Relaxed structures from a DFT study of these cases:
- H in place of one Mo atom in the top plane of the stepped Mo(321) surface; H sits at the side of the vacancy
- H in place of one Mo atom 0.7 Å below the stepped Mo(321) surface; H sits at the side of the vacancy
- H in place of one Mo atom 2.3 Å below the stepped Mo(321) surface; H sits at the side of the vacancy
- H in place of one Mo atom 4.0 Å below the stepped Mo(321) surface; H sits at the side of the vacancy

They can include metastable forms, forms that only their symmetry keeps from distorting, and reference structures, such as a clean host or a free molecule. Many lattices were held, and may come from another functional. Learned potentials proposed many of the starting structures, and made any amorphous part.

A slab (1 H and 38 Mo atoms), relaxed in rev-vdW-DF2 with the first 12 atoms held:
39
Lattice="8.1806 0 0 -3.6358 6.802 0 0 0 23.6" pbc="T T F"
Mo 0.909 1.943 5.5
Mo 3.636 1.943 5.5
Mo 6.363 1.943 5.5
Mo 0 4.373 6.341
Mo 2.727 4.373 6.341
Mo 5.454 4.373 6.341
Mo 0 0 7.183
Mo 2.727 0 7.183
Mo 5.454 0 7.183
Mo -0.909 2.429 8.025
Mo 1.818 2.429 8.025
Mo 4.545 2.429 8.025
Mo -1.849 4.84 8.815
Mo 0.874 4.847 8.805
Mo 3.608 4.837 8.803
Mo 0.878 0.466 9.677
Mo 3.612 0.468 9.682
Mo 6.334 0.469 9.687
Mo -0.01 2.911 10.531
Mo 2.717 2.912 10.521
Mo 5.453 2.908 10.543
Mo -0.91 5.334 11.387
Mo 1.828 5.336 11.361
Mo 4.554 5.345 11.367
Mo 4.533 0.946 12.213
Mo 1.825 0.98 12.204
Mo 7.277 0.962 12.245
Mo 3.632 3.379 13.023
Mo 0.874 3.399 13.086
Mo 6.358 3.38 13.091
Mo -0.044 5.852 13.846
Mo -2.787 5.799 13.866
Mo 2.69 5.795 13.896
Mo -0.077 1.399 14.608
Mo 2.679 1.43 14.612
Mo 5.398 1.474 14.673
Mo 1.923 3.848 15.369
Mo 4.395 3.88 15.377
H 6.78 1.571 15.967

A slab (1 H and 38 Mo atoms), relaxed in rev-vdW-DF2 with the first 12 atoms held:
39
Lattice="8.1806 0 0 -3.6358 6.802 0 0 0 23.6" pbc="T T F"
Mo 0.909 1.943 5.5
Mo 3.636 1.943 5.5
Mo 6.363 1.943 5.5
Mo 0 4.373 6.341
Mo 2.727 4.373 6.341
Mo 5.454 4.373 6.341
Mo 0 0 7.183
Mo 2.727 0 7.183
Mo 5.454 0 7.183
Mo -0.909 2.429 8.025
Mo 1.818 2.429 8.025
Mo 4.545 2.429 8.025
Mo -1.849 4.841 8.814
Mo 0.873 4.848 8.807
Mo 3.608 4.837 8.801
Mo 0.88 0.465 9.673
Mo 3.61 0.47 9.678
Mo 6.33 0.469 9.687
Mo -0.009 2.911 10.527
Mo 2.714 2.906 10.518
Mo 5.455 2.911 10.542
Mo -0.907 5.335 11.387
Mo 1.826 5.337 11.365
Mo 4.548 5.343 11.37
Mo 1.823 0.964 12.211
Mo 4.553 0.952 12.219
Mo 7.279 0.956 12.232
Mo 3.63 3.39 13.02
Mo 0.884 3.381 13.071
Mo 6.365 3.372 13.086
Mo -2.786 5.819 13.891
Mo -0.021 5.806 13.885
Mo 2.687 5.796 13.913
Mo -0.058 1.392 14.598
Mo 2.653 1.436 14.615
Mo 5.373 1.42 14.589
H -1.454 4.684 14.707
Mo 1.928 3.774 15.393
Mo 4.389 3.831 15.368

A slab (1 H and 38 Mo atoms), relaxed in rev-vdW-DF2 with the first 12 atoms held:
39
Lattice="8.1806 0 0 -3.6358 6.802 0 0 0 23.6" pbc="T T F"
Mo 0.909 1.943 5.5
Mo 3.636 1.943 5.5
Mo 6.363 1.943 5.5
Mo 0 4.373 6.341
Mo 2.727 4.373 6.341
Mo 5.454 4.373 6.341
Mo 0 0 7.183
Mo 2.727 0 7.183
Mo 5.454 0 7.183
Mo -0.909 2.429 8.025
Mo 1.818 2.429 8.025
Mo 4.545 2.429 8.025
Mo -1.848 4.842 8.814
Mo 0.873 4.846 8.808
Mo 3.608 4.837 8.799
Mo 0.883 0.466 9.674
Mo 3.608 0.471 9.68
Mo 6.328 0.469 9.686
Mo -0.013 2.908 10.529
Mo 2.716 2.907 10.52
Mo 5.453 2.913 10.54
Mo -0.908 5.338 11.389
Mo 1.828 5.332 11.355
Mo 4.548 5.341 11.366
Mo 1.816 0.968 12.215
Mo 4.545 0.95 12.232
Mo 7.274 0.96 12.217
Mo 3.631 3.384 13.023
Mo 0.875 3.398 13.081
Mo 6.368 3.369 13.097
Mo -2.78 5.792 13.868
Mo -0.039 5.812 13.859
Mo 2.699 5.836 13.893
Mo -0.089 1.376 14.628
Mo 2.663 1.408 14.623
Mo 5.389 1.441 14.616
Mo 1.941 3.819 15.373
Mo 4.39 3.871 15.363
H 1.326 1.925 15.968

A slab (1 H and 38 Mo atoms), relaxed in rev-vdW-DF2 with the first 12 atoms held:
39
Lattice="8.1806 0 0 -3.6358 6.802 0 0 0 23.6" pbc="T T F"
Mo 0.909 1.943 5.5
Mo 3.636 1.943 5.5
Mo 6.363 1.943 5.5
Mo 0 4.373 6.341
Mo 2.727 4.373 6.341
Mo 5.454 4.373 6.341
Mo 0 0 7.183
Mo 2.727 0 7.183
Mo 5.454 0 7.183
Mo -0.909 2.429 8.025
Mo 1.818 2.429 8.025
Mo 4.545 2.429 8.025
Mo -1.848 4.846 8.799
Mo 0.878 4.851 8.806
Mo 3.598 4.853 8.811
Mo 0.883 0.466 9.681
Mo 3.613 0.466 9.687
Mo 6.346 0.478 9.699
Mo -0.013 2.905 10.524
Mo 2.714 2.914 10.508
Mo 5.44 2.914 10.515
Mo -0.905 5.339 11.37
Mo 1.811 5.329 11.385
Mo 4.553 5.344 11.363
Mo 1.817 0.98 12.227
Mo 4.555 0.971 12.211
Mo 7.295 0.961 12.245
Mo -1.798 3.379 13.023
Mo 3.638 3.402 13.025
Mo 0.908 3.376 13.062
Mo -2.752 5.803 13.886
Mo -0.087 5.825 13.941
Mo 2.65 5.792 13.887
H 7.591 0.356 14.244
Mo 2.703 1.454 14.62
Mo 5.288 1.465 14.61
Mo 1.797 3.844 15.348
Mo -0.935 3.885 15.302
Mo 4.534 3.852 15.349

A slab (1 H and 38 Mo atoms), relaxed in rev-vdW-DF2 with the first 12 atoms held:
39
Lattice="8.1806 0 0 -3.6358 6.802 0 0 0 23.6" pbc="T T F"
Mo 0.909 1.943 5.5
Mo 3.636 1.943 5.5
Mo 6.363 1.943 5.5
Mo 0 4.373 6.341
Mo 2.727 4.373 6.341
Mo 5.454 4.373 6.341
Mo 0 0 7.183
Mo 2.727 0 7.183
Mo 5.454 0 7.183
Mo -0.909 2.429 8.025
Mo 1.818 2.429 8.025
Mo 4.545 2.429 8.025
Mo -1.85 4.847 8.801
Mo 0.881 4.851 8.812
Mo 3.6 4.852 8.812
Mo 0.884 0.464 9.68
Mo 3.611 0.47 9.686
Mo 6.344 0.478 9.694
Mo -0.017 2.902 10.526
Mo 2.71 2.913 10.507
Mo 5.437 2.913 10.517
Mo -0.899 5.343 11.366
Mo 1.813 5.33 11.373
Mo 4.54 5.346 11.37
Mo 1.812 0.972 12.235
Mo 4.562 0.977 12.211
Mo 7.299 0.944 12.252
Mo -1.793 3.374 13.029
Mo 3.637 3.408 13.02
Mo 0.921 3.376 13.056
Mo -2.742 5.772 13.861
Mo -0.08 5.813 13.93
Mo 2.679 5.83 13.938
Mo 2.697 1.445 14.614
Mo 5.315 1.456 14.617
Mo 1.821 3.808 15.339
Mo -0.915 3.856 15.297
Mo 4.548 3.854 15.355
H 6.388 0.143 15.459

A slab (1 H and 38 Mo atoms), relaxed in rev-vdW-DF2 with the first 12 atoms held:
39
Lattice="8.1806 0 0 -3.6358 6.802 0 0 0 23.6" pbc="T T F"
Mo 0.909 1.943 5.5
Mo 3.636 1.943 5.5
Mo 6.363 1.943 5.5
Mo 0 4.373 6.341
Mo 2.727 4.373 6.341
Mo 5.454 4.373 6.341
Mo 0 0 7.183
Mo 2.727 0 7.183
Mo 5.454 0 7.183
Mo -0.909 2.429 8.025
Mo 1.818 2.429 8.025
Mo 4.545 2.429 8.025
Mo -1.848 4.845 8.797
Mo 0.877 4.848 8.81
Mo 3.597 4.85 8.815
Mo 0.882 0.465 9.681
Mo 3.61 0.464 9.687
Mo 6.342 0.477 9.689
Mo -0.014 2.904 10.526
Mo 2.711 2.912 10.514
Mo 5.44 2.914 10.511
Mo -0.911 5.338 11.368
Mo 1.81 5.336 11.392
Mo 4.548 5.351 11.359
Mo 1.815 0.981 12.238
Mo 4.557 0.973 12.211
Mo 7.288 0.951 12.251
Mo 3.649 3.411 13.018
Mo 6.369 3.373 13.022
Mo 0.895 3.364 13.078
Mo -2.781 5.807 13.874
Mo -0.092 5.818 13.936
Mo 2.655 5.814 13.863
Mo 2.714 1.456 14.619
Mo 5.335 1.467 14.592
Mo 1.802 3.806 15.334
Mo 4.549 3.885 15.362
Mo -0.974 3.982 15.365
H 0.413 3.68 16.63

A slab (1 H and 38 Mo atoms), relaxed in rev-vdW-DF2 with the first 12 atoms held:
39
Lattice="8.1806 0 0 -3.6358 6.802 0 0 0 23.6" pbc="T T F"
Mo 0.909 1.943 5.5
Mo 3.636 1.943 5.5
Mo 6.363 1.943 5.5
Mo 0 4.373 6.341
Mo 2.727 4.373 6.341
Mo 5.454 4.373 6.341
Mo 0 0 7.183
Mo 2.727 0 7.183
Mo 5.454 0 7.183
Mo -0.909 2.429 8.025
Mo 1.818 2.429 8.025
Mo 4.545 2.429 8.025
Mo -1.858 4.84 8.815
Mo 0.873 4.844 8.799
Mo 3.597 4.851 8.802
Mo 3.597 0.445 9.68
Mo 0.875 0.467 9.667
Mo 6.327 0.469 9.679
Mo -0.022 2.915 10.524
Mo 2.717 2.906 10.502
Mo 5.439 2.912 10.517
Mo -0.928 5.325 11.362
Mo 1.807 5.343 11.362
Mo 4.54 5.341 11.37
Mo 1.825 0.944 12.199
Mo 4.555 0.989 12.203
Mo 7.269 0.979 12.189
Mo 0.917 3.394 13.003
Mo 3.643 3.4 13.021
H -1.123 2.972 13.818
Mo -2.743 5.761 13.881
Mo -0.039 5.804 13.88
Mo 2.691 5.827 13.899
Mo -0.086 1.446 14.533
Mo 2.642 1.411 14.605
Mo 5.359 1.458 14.559
Mo 4.528 3.826 15.277
Mo 1.711 3.843 15.362
Mo -0.882 3.899 15.363

A slab (1 H and 38 Mo atoms), relaxed in rev-vdW-DF2 with the first 12 atoms held:
39
Lattice="8.1806 0 0 -3.6358 6.802 0 0 0 23.6" pbc="T T F"
Mo 0.909 1.943 5.5
Mo 3.636 1.943 5.5
Mo 6.363 1.943 5.5
Mo 0 4.373 6.341
Mo 2.727 4.373 6.341
Mo 5.454 4.373 6.341
Mo 0 0 7.183
Mo 2.727 0 7.183
Mo 5.454 0 7.183
Mo -0.909 2.429 8.025
Mo 1.818 2.429 8.025
Mo 4.545 2.429 8.025
Mo -1.858 4.847 8.824
Mo 0.877 4.844 8.802
Mo 3.601 4.836 8.816
Mo 0.885 0.449 9.685
Mo 3.599 0.468 9.662
Mo 6.329 0.475 9.681
Mo -0.021 2.901 10.5
Mo 2.723 2.919 10.512
Mo 5.429 2.933 10.506
H 3.877 6.152 10.655
Mo -0.895 5.335 11.36
Mo 1.801 5.344 11.353
Mo 1.818 0.935 12.188
Mo 7.292 0.943 12.204
Mo 4.557 0.967 12.202
Mo 0.918 3.391 13.025
Mo 3.649 3.418 12.981
Mo 6.371 3.382 12.992
Mo -2.714 5.853 13.85
Mo -0.033 5.813 13.905
Mo 2.712 5.812 13.853
Mo -0.053 1.428 14.6
Mo 5.378 1.443 14.604
Mo 2.682 1.468 14.594
Mo 1.811 3.834 15.336
Mo -0.962 3.852 15.334
Mo 4.544 3.874 15.29

A slab (1 H and 38 Mo atoms), relaxed in rev-vdW-DF2 with the first 12 atoms held:
39
Lattice="8.1806 0 0 -3.6358 6.802 0 0 0 23.6" pbc="T T F"
Mo 0.909 1.943 5.5
Mo 3.636 1.943 5.5
Mo 6.363 1.943 5.5
Mo 0 4.373 6.341
Mo 2.727 4.373 6.341
Mo 5.454 4.373 6.341
Mo 0 0 7.183
Mo 2.727 0 7.183
Mo 5.454 0 7.183
Mo -0.909 2.429 8.025
Mo 1.818 2.429 8.025
Mo 4.545 2.429 8.025
Mo 0.88 4.845 8.807
Mo 3.597 4.845 8.826
Mo -1.851 4.851 8.81
Mo 0.873 0.465 9.686
Mo 3.6 0.474 9.661
Mo 6.336 0.466 9.692
H 5.221 5.153 10.321
Mo -0.023 2.898 10.502
Mo 2.717 2.927 10.515
Mo 5.428 2.926 10.513
Mo 1.799 5.355 11.349
Mo -0.902 5.346 11.364
Mo 1.805 0.944 12.187
Mo 7.281 0.941 12.194
Mo 4.55 0.971 12.205
Mo 0.912 3.404 13.022
Mo 3.64 3.429 12.982
Mo 6.365 3.383 13
Mo 2.709 5.823 13.842
Mo -0.044 5.821 13.906
Mo -2.721 5.863 13.857
Mo -0.054 1.444 14.592
Mo 2.672 1.482 14.596
Mo 5.37 1.453 14.605
Mo 1.8 3.847 15.331
Mo -0.965 3.859 15.342
Mo 4.539 3.882 15.291
